Simulation summary

## GeMg35Mn4O40 (space group Cm, No. 8)
r²SCAN+U results
bulk elastic modulus: 162 GPa

## CrTiN2 (space group R-3m)
r2SCAN results
bulk elastic modulus: 280 GPa